First-principles data

Formula; Symmetry; System; Theory; Result
In3N2As; P3m1; P substituting for As (site 2 of 2), 1 in 6; r²SCAN; "a-axis lattice constant 3.750 Å; cell length c 18.86 Å; average of the 4 shortest interatomic distances from the doping site 2.485 Å; volume change per atom -0.583 %"
Ag2SiSe3; P2_1/c, no. 14; Sb_Se (4-fold site), 1 of 12 replaced; r²SCAN; "a-axis lattice constant 6.925 Å; lattice parameter b 6.961 Å; cell length c 14.05 Å; average distance from the dopant atom to the nearest neighboring atom 2.529 Å; volume change per atom 1.960 %"